First-principles data

At the optPBE-vdW level, trigonal VMn$_3$Sn$_2$C$_2$ (P3m1) shows a net magnetic moment μ of 0.74 μB per atom.
At the r2SCAN level, trigonal W$_2$VSe$_4$Te$_2$ (P3m1) shows a net magnetic moment μ of 0.11 μB per atom.
According to MGGAC, monoclinic CuBi$_2$F$_8$ (C2/m) has a net magnetic moment μ of 0.09 μB per atom.
At the PBEsol+SOC level, FeTaF6 (Fm-3m) shows a net magnetic moment μ of 0.38 μB per atom.
At the LDA level, orthorhombic FeAl (Cmcm) shows a net magnetic moment μ of 0.64 μB per atom.
According to HISS, monoclinic YVOSe$_2$ (C2/m) (at 10 GPa) has a net magnetic moment μ of 0.40 μB per atom.
At the r2SCAN level, orthorhombic CaCoAuGe$_2$ (F222) shows a net magnetic moment μ of 0.33 μB per atom.
At the r2SCAN level, monoclinic Gd$_2$Si$_2$O$_7$ (C2/m) (at 20 GPa) shows a net magnetic moment μ of 1.27 μB per atom.
At the r2SCAN level, tetragonal CdCoSnSe$_4$ (I-4) (remark: not the ground state) shows a net magnetic moment μ of 0.43 μB per atom.
At the r2SCAN+rVV10 level, Ba2LaO6Ru (P-1, No. 2) (+1% equibiaxial strain in (100)) (remark: not the ground state) shows a net magnetic moment μ of 0.30 μB per atom.
At the AM05 level, Mn4Rh4BiSb3 (P-43m) shows a net magnetic moment μ of 1.15 μB per atom.
According to r2SCAN+rVV10, orthorhombic ordered Cs$_{1.5}$Rb$_{0.5}$NiO$_2$ (Amm2) has a net magnetic moment μ of 0.40 μB per atom.
At the r2SCAN+rVV10 level, tetragonal TaRhNiLi (I-4m2) (on the lattice of TaRhNiCu) shows a net magnetic moment μ of 0.00 μB per atom.
According to MS-B86bl, orthorhombic MnPt$_5$ (Cmmm) has a net magnetic moment μ of 0.79 μB per atom.
At the LDA level, CdI2-type VI$_2$ (+3% uniaxial strain along [1-100]) shows a net magnetic moment μ of 1.00 μB per atom.
At the r2SCAN level, tetragonal Zr$_2$CoRh (P4/mmm) shows a net magnetic moment μ of 0.38 μB per atom.
At the TM level, tetragonal NdTaSbO (P4/nmm) shows a net magnetic moment μ of 0.72 μB per atom.
According to PBEsol+SOC, VPbO2 (R-3m) (-1% uniaxial strain along [11-20]) has a net magnetic moment μ of 0.44 μB per atom.
At the GAM level, orthorhombic ordered YFe$_2$Si$_{0.5}$Ge$_{1.5}$ (Amm2) (remark: doubtful: it relaxed to a cell whose proportions differ from the given one's by over 8%) shows a net magnetic moment μ of 1.04 μB per atom.
According to LDA, orthorhombic Cs$_2$VI$_3$F (Immm) (+3% uniaxial strain along [010], other dimensions held) has a net magnetic moment μ of 0.43 μB per atom.
According to N12, CuNiO2 (C2/m) (+1% biaxial strain in the (001) plane, other dimensions held) has a net magnetic moment μ of 0.25 μB per atom.
At the PBEsol level, trigonal MoSi$_5$Sn$_6$ (P3m1) (remark: doubtful: two programs disagree under PBEsol) shows a net magnetic moment μ of 0.17 μB per atom.
At the vdW-DF-C09 level, rhombohedral Ge$_2$RuNbO$_6$ (R3) shows a net magnetic moment μ of 0.00 μB per atom.
At the PBEsol level, cubic TiZr$_2$V (F-43m) shows a net magnetic moment μ of 0.39 μB per atom.
According to rSCAN, rhombohedral Cr$_2$Se$_3$ (R-3c) has a net magnetic moment μ of 1.20 μB per atom.
At the AM05 level, tetragonal Au$_2$NiIn (I4/mmm) (on the lattice of Au2AgIn) shows a net magnetic moment μ of 0.00 μB per atom.
At the LDA level, CrAlS3 (Cmc21) shows a net magnetic moment μ of 0.60 μB per atom.
According to AM05, monoclinic Zr$_2$VN$_3$ (C2/m) has a net magnetic moment μ of 0.23 μB per atom.
At the vdW-DF level, Ni4SnSiO8 (F-43m) (at 8 GPa) shows a net magnetic moment μ of 0.57 μB per atom.
According to r2SCAN+SOC, Ni3Au3Ag2 (Fmm2) (remark: doubtful) has a net magnetic moment μ of 0.19 μB per atom.
According to PBEsol, MnCo2Al (Fm-3m) (+2.4% biaxial strain in the (111) plane, other dimensions held) has a net magnetic moment μ of 1.01 μB per atom. Measurements on unstrained MnCo2Al (Fm-3m) find a saturation moment per atom of 1 μB.
According to r2SCAN, tetragonal Zr$_2$TiVN$_4$ (I4/mmm) (remark: not the ground state; doubtful) has a net magnetic moment μ of 0.20 μB per atom.